Relaxed structures from a DFT study of an ordered monolayer of the phosphonic acid C11H26NO3P (R-PO(OH)2 → RPO3H* + ½ H2, R = 11-aminoundecyl) on bare TiN(100)

They can include metastable forms, forms that only their symmetry keeps from distorting, and reference structures, such as a clean host or a free molecule. Many lattices were held, and may come from another functional. Learned potentials proposed many of the starting structures, and made any amorphous part.

A slab (22 C, 50 H, 22 N, 6 O, 2 P and 20 Ti atoms), relaxed in rev-vdW-DF2 with the first 20 atoms held:
122
Lattice="5.7992 3.3138 0 -3.3138 5.7992 0 0 0 42" pbc="T T F"
N 0 0 1
Ti -0.414 2.071 1
N 1.657 2.485 1
Ti 3.728 2.9 1
N -0.828 4.142 1
Ti 1.243 4.556 1
N 3.314 4.971 1
Ti -1.243 6.213 1
N 0.828 6.628 1
Ti 2.9 7.042 1
Ti 0 0 3.112
N -0.414 2.071 3.112
Ti 1.657 2.485 3.112
N 3.728 2.9 3.112
Ti -0.828 4.142 3.112
N 1.243 4.557 3.112
Ti 3.314 4.971 3.112
N -1.243 6.213 3.112
Ti 0.828 6.628 3.112
N 2.9 7.042 3.112
Ti -0.415 2.073 5.237
Ti 3.735 2.926 5.223
Ti 1.237 4.532 5.234
Ti -1.271 6.219 5.238
N 0.826 6.627 5.24
Ti 2.925 7.035 5.223
N 1.659 2.483 5.26
N 5.795 3.311 5.263
N -0.825 4.147 5.262
N 3.311 4.974 5.26
Ti 0.831 6.625 7.218
N 3.74 2.887 7.298
N 1.227 4.573 7.333
N -1.236 6.231 7.34
N 2.889 7.022 7.297
N -0.411 2.07 7.351
Ti 1.657 2.497 7.368
Ti 5.792 3.31 7.39
Ti -0.843 4.144 7.38
Ti 3.325 4.972 7.395
O 3.257 4.84 9.411
O 2.515 8.819 9.414
O 1.858 2.67 9.459
O -1.004 4.276 9.466
P 2.394 3.899 10.249
H 1.89 1.387 10.266
H 0.315 4.534 10.294
P -2.075 5.085 10.25
O 1.161 4.682 10.852
O -1.372 6.354 10.869
H 3.973 2.512 11.215
H 2.521 6.683 11.36
C 3.337 3.299 11.655
C 3.212 7.474 11.698
H -0.914 2.804 11.943
H 4.02 4.106 11.966
H 2.627 8.182 12.309
H 1.631 2.217 12.492
C -1.451 3.564 12.54
C 2.535 2.738 12.844
H -0.705 4.34 12.791
H 0.449 6.777 12.953
H 2.186 3.569 13.483
H 2.911 5.627 13.558
C 0.081 7.557 13.646
C 3.782 6.258 13.819
H -0.591 1.323 13.966
H 0.978 8.083 14.028
H -1.506 6.315 14.436
H 3.376 7.064 14.463
C -1.02 2.109 14.619
C -0.629 6.875 14.814
H -0.165 2.739 14.931
H 0.687 5.16 14.865
H 2.284 1.837 15.513
H 3.253 4.186 15.521
C 0.305 5.926 15.57
C 4.138 4.768 15.845
H 1.196 6.491 15.909
H 2.173 8.881 15.946
H -1.212 4.646 16.437
H 3.745 5.557 16.517
C 5.079 3.855 16.627
H 1.025 3.549 16.843
C -0.336 5.234 16.771
H 0.155 1.122 16.978
H 3.531 2.595 17.466
C 0.63 4.323 17.531
H -0.735 6.001 17.465
C 4.409 3.17 17.82
H 1.51 4.91 17.858
H 2.432 7.272 17.89
H -0.893 3.064 18.41
H 4.007 3.938 18.509
C 2.037 8.04 18.585
C -0.011 3.645 18.742
H 1.32 1.942 18.847
H -2.88 5.3 18.927
H -0.409 4.425 19.423
H 0.501 6.776 19.442
C 0.931 2.729 19.523
H 2.716 5.63 19.783
C 1.389 7.343 19.783
H 1.811 3.298 19.875
H -0.661 1.531 20.377
C 2.352 6.393 20.497
H 1.002 8.106 20.489
C 0.238 2.08 20.72
H -1.783 6.152 20.827
H 3.248 6.954 20.827
H -0.129 2.867 21.408
H 0.819 5.155 21.38
C 1.122 1.127 21.515
C 1.741 5.676 21.696
H 1.988 1.679 21.92
N 2.668 4.664 22.226
H 5.383 3.312 22.295
H 3.545 5.094 22.537
H 1.429 6.433 22.451
N 0.363 0.565 22.644
H 2.266 4.195 23.041
H -2.364 5.746 23.21

A slab (22 C, 50 H, 22 N, 6 O, 2 P and 20 Ti atoms), relaxed in rev-vdW-DF2 with the first 20 atoms held:
122
Lattice="0 10.77 0 -4.1423 -0.8285 0 0 0 42" pbc="T T F"
Ti -2.071 -0.414 1
N 0 0 1
N -2.485 1.657 1
Ti -0.414 2.071 1
Ti -2.9 3.728 1
N -0.828 4.142 1
N -3.314 5.799 1
Ti -1.243 6.213 1
Ti -3.728 7.87 1
N -1.657 8.285 1
N -2.071 -0.414 3.112
Ti 0 0 3.112
Ti -2.485 1.657 3.112
N -0.414 2.071 3.112
N -2.9 3.728 3.112
Ti -0.828 4.142 3.112
Ti -3.314 5.799 3.112
N -1.243 6.214 3.112
N -3.728 7.87 3.112
Ti -1.657 8.285 3.112
Ti -0.404 2.048 5.217
Ti -2.897 3.725 5.22
N -0.828 4.143 5.23
N -3.32 5.802 5.244
Ti -1.254 6.237 5.221
Ti -3.731 7.878 5.244
N -2.48 1.652 5.254
N -1.66 8.291 5.275
N -4.141 9.936 5.271
Ti -2.069 10.349 5.254
Ti -0.828 4.139 7.216
N -0.394 2.098 7.289
N -2.901 3.729 7.326
Ti -3.321 5.78 7.336
N -1.259 6.184 7.302
N -3.729 7.875 7.326
Ti -4.142 -0.82 7.39
Ti -2.484 1.683 7.371
Ti -1.662 8.272 7.414
N -2.074 10.349 7.353
O -2.247 1.741 9.383
O -3.508 5.779 9.403
O -1.522 8.017 9.445
O -0.129 0.246 9.489
H -2.248 5.651 10.179
P -0.603 7.068 10.219
P -1.3 0.911 10.257
H -2.894 -0.532 10.39
O -1.359 5.761 10.695
O -2.139 -0.214 10.992
H -4.133 1.855 11.023
H -3.641 7.948 11.319
C -0.636 1.962 11.557
C -4.141 7.04 11.702
H -2.339 3.287 11.792
H -3.354 6.403 12.14
H -4.108 0.518 12.181
H -1.927 8.683 12.227
C -1.654 2.7 12.43
C -1.062 8.245 12.738
H -0.353 4.37 12.839
H -2.27 1.97 12.984
H -0.016 10.075 13.148
H -1.413 7.342 13.268
C -0.947 3.637 13.414
C -0.521 9.278 13.725
H -2.611 4.968 13.751
H -2.349 -0.38 13.96
H -0.224 3.052 14.017
C -1.891 4.381 14.354
H -3.875 7.993 14.354
C -1.584 9.924 14.609
H -0.552 6.032 14.758
H -0.449 0.957 14.947
H -2.497 3.653 14.925
H -2.11 9.151 15.2
C -1.173 5.316 15.328
C -1.002 0.208 15.545
H -2.851 6.639 15.62
H -2.775 1.428 15.761
H -0.463 4.73 15.944
C -2.121 6.087 16.243
H -0.245 10.504 16.2
C -2.034 0.924 16.412
H -0.825 7.786 16.583
H -0.839 2.687 16.769
H -2.717 5.372 16.84
H -2.605 0.18 16.998
C -1.424 7.073 17.18
C -1.409 1.945 17.359
H -3.125 8.379 17.423
H -3.147 3.204 17.617
H -0.701 6.529 17.817
H -0.661 1.436 17.997
C -2.396 7.85 18.067
C -2.412 2.672 18.252
H -1.115 9.561 18.389
H -1.169 4.399 18.62
H -2.99 7.138 18.669
H -2.995 1.937 18.838
C -1.725 8.865 18.993
H -3.425 -0.578 19.163
C -1.752 3.665 19.207
H -3.494 4.919 19.466
H -1.015 8.337 19.658
H -1.016 3.13 19.839
C -2.721 9.665 19.831
C -2.746 4.405 20.101
H -1.44 0.609 20.157
H -1.494 6.135 20.385
H -3.332 8.971 20.439
C -2.07 -0.075 20.748
H -3.312 3.682 20.714
C -2.081 5.43 21.011
H -3.71 6.663 21.298
N -3.088 0.741 21.427
H -1.384 10.169 21.451
H -1.352 4.932 21.672
H -2.649 1.505 21.948
N -3.068 6.106 21.87
H -3.61 0.178 22.104
H -2.595 6.756 22.502

A slab (22 C, 50 H, 22 N, 6 O, 2 P and 20 Ti atoms), relaxed in rev-vdW-DF2 with the first 20 atoms held:
122
Lattice="0 10.77 0 -4.1423 -0.8285 0 0 0 42" pbc="T T F"
Ti -2.071 -0.414 1
N 0 0 1
N -2.485 1.657 1
Ti -0.414 2.071 1
Ti -2.9 3.728 1
N -0.828 4.142 1
N -3.314 5.799 1
Ti -1.243 6.213 1
Ti -3.728 7.87 1
N -1.657 8.285 1
N -2.071 -0.414 3.112
Ti 0 0 3.112
Ti -2.485 1.657 3.112
N -0.414 2.071 3.112
N -2.9 3.728 3.112
Ti -0.828 4.142 3.112
Ti -3.314 5.799 3.112
N -1.243 6.214 3.112
N -3.728 7.87 3.112
Ti -1.657 8.285 3.112
N -2.486 1.653 5.21
Ti -0.413 2.054 5.192
Ti -2.906 3.742 5.236
Ti -1.25 6.23 5.248
Ti -2.064 10.334 5.242
N -0.833 4.146 5.251
N -3.318 5.805 5.258
Ti -3.725 7.876 5.252
N -1.654 8.286 5.284
N -4.139 9.934 5.277
N -0.414 2.073 7.216
N -2.069 -0.415 7.345
Ti -2.486 1.652 7.257
N -2.907 3.722 7.335
Ti -0.83 4.115 7.294
N -1.255 6.189 7.34
N -3.717 7.899 7.338
Ti -4.14 -0.8 7.423
Ti -3.317 5.783 7.356
Ti -1.654 8.305 7.433
O -2.399 1.73 9.342
O -3.47 5.876 9.423
O -0.143 0.584 9.485
O -1.424 8.178 9.508
H -3.652 2.447 9.645
O -0.536 3.273 9.635
P -1.004 1.747 9.962
H -2.217 5.76 10.134
P -0.552 7.171 10.259
O -1.347 5.88 10.683
H -2.841 8.6 11.6
C -1.122 1.741 11.759
H -1.28 3.894 11.848
C -0.004 7.698 11.903
H -1.68 0.833 12.05
H -0.374 9.822 11.964
H -0.088 1.608 12.127
H -2.813 3.073 12.132
H -3.35 6.151 12.173
C -3.702 8.296 12.22
C -1.729 3.023 12.35
H -0.865 7.447 12.547
C -3.379 8.365 13.72
H -2.176 10.173 13.744
H -1.1 5.257 13.795
C -1.476 3.135 13.855
H -2.543 7.672 13.942
H -3.893 -0.337 14.1
H -0.425 2.843 14.055
H -2.742 4.846 14.317
H -0.103 8.791 14.284
C -3.045 9.745 14.282
H -2.101 2.412 14.411
C -1.681 4.544 14.413
H -0.589 6.713 15.786
C -2.749 9.708 15.784
H -1.677 0.814 15.879
C -1.232 4.648 15.87
H -0.212 4.221 15.957
H -1.865 9.069 15.97
H -3.411 0.952 16.208
H -3.595 9.214 16.305
C -2.521 0.318 16.397
C -1.213 6.067 16.436
H -2.233 6.498 16.408
H -1.88 4.01 16.501
H -0.016 8.174 17.814
C -2.233 0.293 17.898
H -1.367 2.273 17.935
H -3.8 4.838 17.883
C -0.673 6.112 17.866
H -1.296 10.504 18.085
H -3.033 -0.269 18.42
H -3.084 2.225 18.356
C -2.122 1.693 18.501
H -1.297 5.464 18.511
C -0.618 7.513 18.47
H -1.637 7.947 18.484
H -3.146 6.308 19.861
C -0.035 7.539 19.885
H -3.568 8.795 19.85
C -1.753 1.712 19.986
H -1.06 3.768 19.984
H -0.752 1.259 20.12
H -2.762 3.574 20.438
H -0.613 6.854 20.535
C -0.02 8.943 20.489
H -1.05 9.351 20.506
H -2.458 1.073 20.554
C -1.754 3.129 20.56
H -2.555 7.788 21.899
C -3.595 8.161 21.903
C -1.365 3.194 22.032
H -0.33 2.828 22.158
H -0.391 -0.015 22.385
H -2.375 4.945 22.402
N -3.58 9.547 22.401
N -1.419 4.587 22.508
H -0.039 8.295 22.546
H -2.022 2.506 22.608
H -3.267 9.58 23.375
H -1.198 4.638 23.506

A slab (22 C, 50 H, 22 N, 6 O, 2 P and 20 Ti atoms), relaxed in rev-vdW-DF2 with the first 20 atoms held:
122
Lattice="0 10.77 0 -4.1423 -0.8285 0 0 0 42" pbc="T T F"
Ti -2.071 -0.414 1
N 0 0 1
N -2.485 1.657 1
Ti -0.414 2.071 1
Ti -2.9 3.728 1
N -0.828 4.142 1
N -3.314 5.799 1
Ti -1.243 6.213 1
Ti -3.728 7.87 1
N -1.657 8.285 1
N -2.071 -0.414 3.112
Ti 0 0 3.112
Ti -2.485 1.657 3.112
N -0.414 2.071 3.112
N -2.9 3.728 3.112
Ti -0.828 4.142 3.112
Ti -3.314 5.799 3.112
N -1.243 6.214 3.112
N -3.728 7.87 3.112
Ti -1.657 8.285 3.112
Ti -2.081 -0.391 5.217
Ti -2.896 3.72 5.244
N -3.308 5.795 5.245
Ti -1.232 6.188 5.222
Ti -3.728 7.872 5.22
N -1.656 8.284 5.231
N -0.005 0.004 5.253
N -2.487 1.662 5.271
Ti -0.417 2.078 5.254
N -0.825 4.136 5.275
Ti -1.658 8.286 7.217
N -2.898 3.723 7.327
Ti -3.305 5.818 7.338
N -1.226 6.243 7.304
N -3.726 7.868 7.327
N -2.091 10.328 7.288
Ti -2.486 1.648 7.388
N -0.411 2.077 7.352
Ti -0.824 4.155 7.414
Ti -0.002 10.743 7.369
O -0.961 4.406 9.446
O -3.117 5.815 9.409
O -0.239 10.683 9.382
O -2.357 1.412 9.486
P -1.879 5.352 10.224
H -0.234 6.769 10.187
P -1.186 0.745 10.254
H -3.732 1.358 10.384
O -1.122 6.657 10.704
O -0.346 1.869 10.987
H -2.498 9.745 11.017
H -2.979 3.639 11.323
C -1.854 -0.303 11.552
C -2.478 4.545 11.708
H -0.149 9.145 11.786
H -3.264 5.181 12.149
H -2.525 0.312 12.175
H -0.549 3.727 12.226
C -0.836 9.729 12.424
C -1.412 4.166 12.741
H -2.129 8.052 12.827
H -0.222 10.46 12.981
H -2.453 2.334 13.155
H -1.057 5.069 13.269
C -1.543 8.789 13.405
C -1.95 3.134 13.731
H -4.012 6.641 13.748
H -0.117 2.028 13.969
H -2.272 9.369 14.005
C -0.598 8.05 14.348
H -2.738 3.589 14.36
C -0.885 2.491 14.616
H -1.929 6.391 14.739
H 0 8.782 14.924
H -2.005 0.677 14.955
H -0.363 3.266 15.208
C -1.317 7.109 15.316
C -1.463 1.434 15.554
H -3.777 4.964 15.615
H -3.824 -0.601 15.787
H -2.035 7.688 15.928
H -2.228 1.904 16.202
C -0.371 6.34 16.235
C -0.428 0.731 16.431
H -1.67 4.642 16.563
H -3.924 6.228 16.838
H -1.623 9.739 16.803
H -4.008 0.657 17.013
C -1.072 5.351 17.165
H -3.524 3.202 17.415
C -1.049 10.483 17.386
H -3.459 8.386 17.636
H -1.797 5.894 17.8
H -1.792 0.228 18.026
C -0.107 4.57 18.055
C -0.041 9.756 18.275
H -1.396 2.865 18.387
H -3.651 4.452 18.654
H -1.31 8.058 18.676
H -3.587 9.67 18.837
C -0.791 3.57 18.987
H -3.251 1.402 19.216
C -0.69 8.773 19.248
H -3.111 6.654 19.455
H -1.509 4.112 19.633
C -3.959 1.955 19.863
H -1.388 9.324 19.908
C -3.835 7.175 20.113
H -1.147 1.117 20.212
H -0.978 6.297 20.409
H -3.347 2.656 20.46
H -3.246 7.873 20.733
C -0.506 1.792 20.805
C -0.359 6.981 21.027
H -3.174 -0.455 21.07
H -2.926 4.84 21.27
H -1.19 2.348 21.474
N -3.788 0.128 21.644
H -1.058 7.488 21.713
N -3.508 5.449 21.853
H -3.175 0.697 22.235
H -3.98 4.848 22.534

A slab (11 C, 25 H, 13 N, 3 O, 1 P and 12 Ti atoms), relaxed in rev-vdW-DF2 with the first 12 atoms held:
65
Lattice="-3.3138 5.7992 0 -4.1423 -0.8285 0 0 0 42" pbc="T T F"
Ti -2.071 -0.414 1
N 0 0 1
Ti -4.557 1.243 1
N -2.485 1.657 1
N -4.971 3.314 1
Ti -2.9 3.728 1
N -2.071 -0.414 3.112
Ti 0 0 3.112
N -4.557 1.243 3.112
Ti -2.485 1.657 3.112
Ti -4.971 3.314 3.112
N -2.9 3.728 3.112
Ti -4.555 1.249 5.244
N -2.484 1.655 5.248
Ti -2.901 3.744 5.231
Ti -5.383 5.362 5.234
N -0.003 0.005 5.251
N -4.969 3.309 5.269
Ti -2.485 1.66 7.246
N -2.086 -0.403 7.328
Ti -0.004 0.001 7.35
N -2.883 3.714 7.316
N -4.556 1.245 7.37
Ti -4.967 3.305 7.405
O -3.414 5.633 9.422
O -4.833 3.498 9.455
H -3.148 -0.399 10.153
P -4.388 4.739 10.235
O -2.281 -0.137 10.661
H -1.876 3.167 11.194
H -3.295 2.164 11.481
C -3.651 4.278 11.814
C -2.747 3.043 11.86
H -3.122 5.173 12.188
H -4.514 4.129 12.489
H -4.649 0.826 12.878
H -1.953 0.675 13.132
C -2.296 2.799 13.304
C -1.417 1.567 13.504
H -5.903 2.866 13.679
H -3.193 2.705 13.949
H -3.378 -0.632 14.603
H -4.011 5.029 14.832
C -1.022 1.364 14.967
C -0.162 0.124 15.207
H -4.625 1.431 15.334
H -1.94 1.294 15.584
H -5.47 3.712 16.296
H -2.789 3.574 16.517
C -7.249 4.881 16.674
C -6.394 3.635 16.902
H -3.4 -0.029 17.059
H -4.036 5.633 17.274
H -4.232 2.246 17.95
H -1.556 2.102 18.186
C -6.017 3.404 18.365
C -5.152 2.161 18.559
H -5.489 4.297 18.753
H -2.8 4.137 18.969
H -4.303 -0.072 19.718
C -4.757 1.911 20.008
N -3.841 0.761 20.096
H -4.226 2.796 20.406
H -1.539 2.613 20.611
H -3.618 0.55 21.072

A slab (11 C, 25 H, 13 N, 3 O, 1 P and 12 Ti atoms), relaxed in rev-vdW-DF2 with the first 12 atoms held:
65
Lattice="-3.3138 5.7992 0 -4.1423 -0.8285 0 0 0 42" pbc="T T F"
Ti -2.071 -0.414 1
N 0 0 1
Ti -4.557 1.243 1
N -2.485 1.657 1
N -4.971 3.314 1
Ti -2.9 3.728 1
N -2.071 -0.414 3.112
Ti 0 0 3.112
N -4.557 1.243 3.112
Ti -2.485 1.657 3.112
Ti -4.971 3.314 3.112
N -2.9 3.728 3.112
Ti -2.076 -0.398 5.231
Ti -4.549 1.221 5.235
N -4.971 3.312 5.248
Ti -2.902 3.734 5.244
N -2.484 1.663 5.251
N -3.314 5.795 5.268
Ti -4.973 3.317 7.246
N -4.547 1.259 7.328
N -5.394 5.366 7.317
Ti -2.481 1.659 7.351
N -2.9 3.73 7.369
Ti -3.314 5.791 7.407
O -2.329 1.546 9.423
O -0.201 0.118 9.457
P -1.086 1.095 10.236
H -3.566 1.672 10.153
O -4.467 1.582 10.662
H -6.106 4.476 11.184
H -4.413 4.099 11.492
C -1.591 0.387 11.815
C -5.263 4.699 11.86
H -2.425 1.009 12.188
H -0.74 0.582 12.492
H -2.647 3.37 12.863
H -5.077 2.214 13.145
C -5.602 4.301 13.3
C -5.928 2.823 13.5
H -6.451 4.915 13.662
H -4.749 4.57 13.956
H -3.234 1.516 14.592
H -1.51 1.237 14.866
C -2.09 3.317 14.962
C -2.374 1.838 15.212
H -2.951 3.922 15.309
H -5.375 2.803 15.589
H -3.738 -0.334 16.333
H -5.311 5.256 16.557
C -2.653 1.511 16.679
C -2.875 0.021 16.932
H -3.541 2.079 17.021
H -1.81 1.864 17.302
H -3.253 4.401 18.064
H -5.641 3.455 18.241
C -3.099 -0.326 18.405
C -6.536 3.969 18.639
H -4.008 0.189 18.774
H -2.256 0.075 19.002
H -3.347 2.536 19.789
C -2.555 4.417 20.107
N -2.541 2.955 20.266
H -3.473 4.903 20.507
H -5.848 3.998 20.683
H -2.628 2.697 21.252

A slab (11 C, 25 H, 13 N, 3 O, 1 P and 12 Ti atoms), relaxed in rev-vdW-DF2 with the first 12 atoms held:
65
Lattice="-3.3138 5.7992 0 -4.1423 -0.8285 0 0 0 42" pbc="T T F"
Ti -2.071 -0.414 1
N 0 0 1
Ti -4.557 1.243 1
N -2.485 1.657 1
N -4.971 3.314 1
Ti -2.9 3.728 1
N -2.071 -0.414 3.112
Ti 0 0 3.112
N -4.557 1.243 3.112
Ti -2.485 1.657 3.112
Ti -4.971 3.314 3.112
N -2.9 3.728 3.112
Ti -2.074 -0.397 5.229
Ti -4.556 1.22 5.235
N -4.975 3.313 5.245
Ti -2.905 3.735 5.24
N -2.489 1.664 5.251
N -3.313 5.796 5.264
Ti -4.973 3.319 7.24
N -4.573 1.257 7.327
Ti -2.49 1.661 7.35
N -5.371 5.373 7.311
N -2.901 3.732 7.364
Ti -3.313 5.794 7.398
O -4.006 -0.653 9.431
O -2.583 1.494 9.43
P -3.531 0.563 10.232
H -1.463 2.058 10.181
O -4.742 1.456 10.708
H -5.65 3.73 11.299
H -1.67 0.253 11.721
C -2.741 0.007 11.764
H -3.15 4.835 11.867
C -6.241 4.305 12.032
H -3.172 0.614 12.579
H -5.311 1.882 12.983
H -2.839 2.925 13.509
C -5.824 3.922 13.452
H -4.782 4.25 13.636
C -5.94 2.421 13.712
H -6.447 4.478 14.181
H -0.848 0.813 14.62
H -2.527 0.987 15.14
C -5.55 2.01 15.13
H -4.518 2.354 15.342
C -1.496 1.331 15.356
H -2.054 3.36 15.862
H -3.821 4.685 16.254
H -5.511 4.829 16.742
C -1.106 0.899 16.768
H -4.224 0.426 16.994
C -4.491 5.188 16.979
H -1.771 1.393 17.503
H -3.421 2.781 17.858
H -5.126 2.842 18.317
C -4.12 4.759 18.399
C -4.126 3.242 18.574
H -3.116 5.155 18.648
H -4.829 5.229 19.11
H -4.502 0.884 19.724
N -3.632 1.326 20.039
C -3.755 2.791 19.982
H -2.776 3.227 20.26
H -4.499 3.205 20.698
H -3.475 1.011 21

A slab (22 C, 50 H, 30 N, 6 O, 2 P and 28 Ti atoms), relaxed in rev-vdW-DF2 with the first 28 atoms held:
138
Lattice="-5.7992 7.4561 0 -5.7992 -3.3138 0 0 0 42" pbc="T T F"
Ti -6.214 -1.243 1
N -4.142 -0.829 1
Ti -2.071 -0.414 1
N 0 0 1
N -6.628 0.828 1
Ti -4.557 1.243 1
N -2.485 1.657 1
N -9.113 2.485 1
Ti -7.042 2.9 1
N -4.971 3.314 1
Ti -2.9 3.728 1
Ti -9.527 4.556 1
N -7.456 4.971 1
Ti -5.385 5.385 1
N -6.214 -1.243 3.112
Ti -4.142 -0.829 3.112
N -2.071 -0.414 3.112
Ti 0 0 3.112
Ti -6.628 0.828 3.112
N -4.557 1.243 3.112
Ti -2.485 1.657 3.112
Ti -9.113 2.485 3.112
N -7.042 2.9 3.112
Ti -4.971 3.314 3.112
N -2.9 3.728 3.112
N -9.527 4.557 3.112
Ti -7.456 4.971 3.112
N -5.385 5.385 3.112
Ti -6.24 -1.246 5.223
N -4.15 -0.831 5.236
Ti -2.071 -0.418 5.214
N -6.628 0.833 5.244
Ti -4.535 1.269 5.22
Ti -7.04 2.916 5.241
Ti -2.919 3.733 5.242
N -11.593 4.139 5.243
Ti -9.507 4.538 5.217
Ti -5.382 5.366 5.242
N -2.486 1.659 5.259
N -9.111 2.482 5.265
N -4.975 3.314 5.268
N -7.452 4.974 5.259
Ti -4.145 -0.832 7.217
Ti -0.008 0.003 7.233
Ti -6.628 0.814 7.231
N -2.076 -0.413 7.329
N -4.573 1.215 7.307
N -7.023 2.89 7.334
N -9.552 4.571 7.315
N -6.204 -1.243 7.379
N -8.686 0.422 7.354
Ti -2.481 1.637 7.394
Ti -9.111 2.509 7.377
Ti -4.964 3.307 7.385
Ti -7.452 4.991 7.383
N -5.382 5.396 7.368
O -2.693 1.596 9.421
O -7.657 4.974 9.406
O -8.932 2.719 9.472
O -4.838 3.046 9.514
H -8.697 1.344 10.197
P -3.559 2.55 10.247
P -8.179 3.824 10.265
H -6.13 3.124 10.441
O -8.502 0.482 10.708
H -4.755 -0.115 10.925
H -3.99 -2.132 11.009
O -6.964 3.166 11.036
H -4.959 6.206 11.154
H -6.021 1.016 11.424
C -9.31 4.466 11.514
C -5.037 0.613 11.711
C -4.001 1.739 11.789
C -10.384 3.486 12.009
H -3.048 1.359 12.195
H -6.513 -1.606 12.324
H -8.707 4.879 12.343
H -11.246 4.075 12.362
H -4.35 2.525 12.479
H -5.634 4.365 12.661
H -9.096 1.926 12.825
C -5.148 -0.096 13.065
C -9.957 2.547 13.138
C -6.396 -0.963 13.219
H -4.245 -0.711 13.233
H -7.291 -0.312 13.233
C -5.335 4.971 13.535
H -6.21 5.616 13.749
H -1.902 -0.043 13.766
H -5.143 0.664 13.871
H -9.615 3.144 14.007
H -6.509 2.538 14.07
H -5.439 -2.459 14.454
C -6.349 -1.829 14.479
H -4.208 3.427 14.571
C -1.771 0.59 14.668
H -2.685 1.213 14.73
C -5.11 4.052 14.733
C -6.323 3.153 14.973
H -7.224 3.788 15.084
H -8.804 5.604 15.152
H -6.229 -1.177 15.366
H -7.562 0.726 15.477
H -4.904 4.649 15.643
H -6.564 6.529 15.839
C -1.684 -0.313 15.898
C -2.897 -1.225 16.06
H -3.814 -0.608 16.121
H -5.294 1.616 16.107
C -6.203 2.244 16.195
C -7.425 1.348 16.383
H -8.335 1.973 16.451
H -9.839 3.724 16.485
H -1.579 0.313 16.805
H -2.856 2.207 16.854
H -6.054 2.871 17.098
H -7.681 4.748 17.27
C -8.624 5.329 17.291
H -4.952 -2.504 17.374
C -9.809 4.37 17.383
H -6.426 -0.175 17.558
C -7.345 0.441 17.61
C -2.77 2.852 17.747
H -3.682 3.479 17.768
H -2.795 -1.486 18.193
H -5.956 6.226 18.401
H -7.243 1.068 18.52
C -9.782 3.483 18.622
N -5.047 5.782 18.556
H -8.813 2.953 18.673
H -4.737 1.497 18.798
N -3.852 1.009 18.966
H -1.792 1.39 19.007
C -2.737 1.968 18.987
H -5.116 5.264 19.436
H -9.839 4.13 19.525
H -3.943 0.524 19.861
H -2.727 2.618 19.89

A slab (22 C, 50 H, 30 N, 6 O, 2 P and 28 Ti atoms), relaxed in rev-vdW-DF2 with the first 28 atoms held:
138
Lattice="-5.7992 7.4561 0 -5.7992 -3.3138 0 0 0 42" pbc="T T F"
Ti -6.214 -1.243 1
N -4.142 -0.829 1
Ti -2.071 -0.414 1
N 0 0 1
N -6.628 0.828 1
Ti -4.557 1.243 1
N -2.485 1.657 1
N -9.113 2.485 1
Ti -7.042 2.9 1
N -4.971 3.314 1
Ti -2.9 3.728 1
Ti -9.527 4.556 1
N -7.456 4.971 1
Ti -5.385 5.385 1
N -6.214 -1.243 3.112
Ti -4.142 -0.829 3.112
N -2.071 -0.414 3.112
Ti 0 0 3.112
Ti -6.628 0.828 3.112
N -4.557 1.243 3.112
Ti -2.485 1.657 3.112
Ti -9.113 2.485 3.112
N -7.042 2.9 3.112
Ti -4.971 3.314 3.112
N -2.9 3.728 3.112
N -9.527 4.557 3.112
Ti -7.456 4.971 3.112
N -5.385 5.385 3.112
Ti -6.2 -1.233 5.244
Ti -2.069 -0.405 5.234
Ti -4.574 1.237 5.238
N -9.108 2.488 5.239
Ti -7.019 2.885 5.223
Ti -2.897 3.721 5.236
Ti -9.554 4.566 5.217
N -7.462 4.968 5.238
Ti -5.387 5.387 5.212
N -4.14 -0.825 5.253
N -0.008 0.002 5.263
N -6.631 0.825 5.275
N -2.486 1.658 5.256
N -4.965 3.314 5.25
Ti -9.115 2.482 7.226
Ti -7.451 4.971 7.225
N -6.228 -1.234 7.343
Ti -4.139 -0.865 7.347
N -4.546 1.239 7.321
Ti -2.492 1.66 7.26
N -7.063 2.911 7.329
N -9.509 4.532 7.311
N -5.387 5.391 7.338
N -2.074 -0.419 7.357
N -8.691 0.42 7.365
Ti -6.615 0.851 7.397
Ti -4.973 3.344 7.368
Ti -5.812 7.439 7.398
O -5.714 -3.184 9.441
O -4.147 -1.131 9.437
O -5.089 3.301 9.379
O -6.345 1.056 9.604
H -3.889 0.288 9.977
O -3.843 1.273 10.249
P -5.255 2.006 10.172
P -5.062 -2.075 10.265
H -6.379 -0.345 10.465
O -6.143 -1.177 11.004
H -9.508 3.666 11.094
H -8.163 5.904 11.167
H -4.249 4.198 11.531
C -9.861 4.606 11.554
C -5.571 2.525 11.873
H -6.53 3.072 11.886
C -8.669 5.448 12.037
H -3.477 2.834 12.342
C -4.405 3.433 12.313
H -10.53 4.322 12.386
H -1.74 0.532 12.467
H -5.676 1.639 12.523
H -7.929 4.767 12.493
H -4.045 -0.293 12.678
C -3.219 -0.923 13.057
H -8.998 2.377 13.083
C -2.009 -0.043 13.371
C -4.594 4.149 13.649
H -5.509 4.771 13.615
H -6.937 6.761 13.595
H -6.613 -0.886 13.892
H -3.595 -1.4 13.984
H -8.28 1.081 14.036
C -9.181 1.719 13.954
H -3.105 1.547 14.356
C -2.215 0.915 14.543
H -4.748 3.418 14.466
H -7.948 4.118 14.526
C -6.797 -1.507 14.791
H -5.896 -2.146 14.9
H -10.218 3.215 15.125
C -9.311 2.583 15.207
H -5.599 0.954 15.32
C -8.091 3.48 15.419
H -2.444 0.336 15.46
H -7.181 2.852 15.485
H -7.836 0.004 15.949
H -6.87 5.918 15.903
C -6.917 -0.609 16.022
H -9.46 1.946 16.1
C -5.707 0.304 16.212
H -4.789 -0.313 16.254
H -9.101 4.988 16.6
H -4.593 2.818 16.711
C -8.18 4.374 16.655
C -6.968 5.291 16.811
H -7.043 -1.24 16.924
H -6.044 4.685 16.858
H -5.734 -3.027 17.254
C -5.779 1.168 17.472
H -3.654 1.563 17.533
H -6.727 1.739 17.479
C -4.601 2.136 17.581
H -8.288 3.738 17.557
H -2.164 -0.647 17.993
C -7.038 6.201 18.038
H -10.703 3.182 18.199
C -5.82 7.116 18.16
H -5.789 0.498 18.353
H -8.448 0.252 18.619
N -3.559 3.997 18.811
C -4.614 2.972 18.855
H -5.586 3.492 18.945
H -7.123 5.576 18.951
H -9.659 5.165 19.256
C -5.87 -2.745 19.382
N -4.748 -1.795 19.367
H -1.011 1.154 19.369
H -9.275 1.164 19.71
H -4.535 2.29 19.731
H -4.693 -1.274 20.245
H -5.905 7.393 20.298
